| Compound | Symmetry | Case | measured | Method | Remark | Result |
|---|---|---|---|---|---|---|
| Ti2SSe2Te | P3m1 | - | - | r2SCAN+rVV10 | without LO-TO splitting | maximum zone-center phonon frequency (no LO-TO splitting) 347 cm-1 |
| orthorhombic Pt-Ni compound PtNi₅ | Cmmm | on the lattice of CoNi5 | - | r2SCAN meta-GGA | - | mean nearest-neighbour distance 2.413 Å; mean distance between the platinum site and the 12 closest atoms 2.487 Å |
| rhombohedral ordered Cd₀.₅Mg₀.₅S₀.₅Se₀.₅ | R3m | - | - | DFT (PBEsol) | - | lowest optical phonon frequency at Γ (imaginary shown as negative) 30.74 cm-1 |
| cubic ordered W₀.₅Mo₀.₅ | Fd3̄m | - | - | AM05 | doubtful | average vF 4.909 10⁵ m/s |
| cubic cobalt germanide (Co₇Ge) | Fm3̄m | - | - | HSE06 hybrid DFT | - | electronic DOS in a window of about ±0.2 eV centered on the Fermi energy 0.306 states/eV per atom; degree of spin polarisation around EF -13.34 %; maximum site-projected spin moment 1.808 μB |
| monoclinic BiSbSeTe₂ | P2/m | - | - | rVV10 | - | cell volume per atom 33.1 Å3/atom |
| hexagonal lanthanum rhodium germanide (LaRhGe) | P6̄m2 | - | - | HSE06 hybrid DFT | - | electronic DOS in a window of about ±0.2 eV centered on the Fermi energy 0.682 states/eV per atom; average vF 4.726 10⁵ m/s |
| trigonal Cs₂ZrBr₆ (cesium zirconium bromide) | P3̄m1 | - | Cs2ZrBr6 (Fm-3m): formation enthalpy -1665 kJ/mol (298 K) | WC | doubtful: it includes the strain energy of another functional's geometry | formation enthalpy -1.81 eV atom⁻¹ |
| cubic Ag-Al compound AgAl₇ | Fm3̄m | - | - | DFT (PBEsol) | - | ρ(300 K) 7.3 μΩ·cm |
| orthorhombic ordered AgGe₀.₅Si₀.₅Se₂ | Fmm2 | - | - | DFT-LDA | - | electron effective mass 0.27 m_0 |
| orthorhombic LaS₂ (lanthanum disulfide) | Immm | - | - | HSE06 hybrid DFT | - | theoretical E_gap 2.50 eV |
| orthorhombic tantalum molybdenum silicide (Ta₃MoSi₂) | Cmmm | - | - | PET-OMAD-S (machine-learned potential) | - | lowest optical phonon frequency at Γ (imaginary shown as negative) 91.05 cm-1 |